Calculated properties

KNi2In9 (P6/mmm) by LDA -> ΔE_f -0.16 eV/atom
VSe2 (P-3m1), two-dimensional crystal, number of layers: 1 by PET-OMat-S (machine-learned potential) (remark: not the ground state; doubtful: it includes the strain energy of another functional's geometry) -> ΔE_f -0.70 eV/atom
PtNiSi2 (Pmn21) by PBEsol (remark: doubtful: it includes the strain energy of another functional's geometry) -> ΔE_f -0.62 eV/atom
TiPtSi (Pnma) by PBEsol (remark: doubtful: it includes the strain energy of another functional's geometry) -> ΔE_f -1.07 eV/atom
Zr3SnSi4S2O14 (Pm) by LDA -> ΔE_f -2.88 eV/atom
LiAuI4 (P21/c), two-dimensional crystal, number of layers: 1 by PBE+D3(BJ) -> ΔE_f -0.64 eV/atom
BiSb3STe5 (Cm), two-dimensional crystal, number of layers: 1 by PET-OMat-S (machine-learned potential) (remark: doubtful: it includes the strain energy of another functional's geometry) -> ΔE_f -0.07 eV/atom
CdZnSn2O6 (R3) by MACE-MPA-0 (machine-learned potential) -> ΔE_f -1.62 eV/atom
Ag2S (P43212) by r2SCAN -> ΔE_f -0.12 eV/atom; vs lab value: Ag2S (α, orthorhombic, P21/c): formation enthalpy = -32.6 kJ/mol (298 K)
PtPdCu2 (C2/m) by PBE -> ΔE_f -0.13 eV/atom
W12TaMo (P-1) by PBE (remark: doubtful: it includes the strain energy of another functional's geometry) -> ΔE_f -0.03 eV/atom
Nb8CN5 (C222) by LDA -> ΔE_f -1.26 eV/atom